ordered InP₀.₂₅As₀.₇₅ [R3m], at 1 GPa by DFT-PBEsol => lattice constant a 4.248 Å, lattice constant c 41.58 Å, density 5.482 g/cm³, mean distance to the nearest neighbour 2.588 Å, shortest distance from In to its first shell of neighbours 2.539 Å, longest distance from In to its first shell of neighbours 2.623 Å
HfCoNiSi₂ [P4₂/mmc] by DFT-PBEsol => volume 13.1 Å³ per atom
ordered In₀.₄Ga₀.₆Sb [R3m] by DFT-PBEsol => formation energy -0.08 eV per atom
PtZnSi [F4̄3m] by SevenNet-l3i5 (machine-learned potential) => volume 17.0 Å³ per atom
ZrReSe4 [P-6m2] by PBE+D3(BJ) => volume 21.8 Å³ per atom
KLaSn₂O₆ [P4/mmm], +6.75% shear strain between [110] and [001] by optB86b-vdW => computed smallest direct gap 2.069 eV
W2PtNi [Pmmm], +1% biaxial strain in the (001) plane by EAM (force field) (remark: without LO-TO splitting) => highest zone-center phonon 204 cm⁻¹
Cu2Al2Se3Te [C2] by PET-MAD-S 1.6+D3(BJ) (machine-learned potential) => formation energy -0.64 eV per atom